First-principles data

With r2SCAN+rVV10, we obtain for orthorhombic CsCeCdTe₃ (space group Cmcm) a heat of formation of -1.32 eV per atom.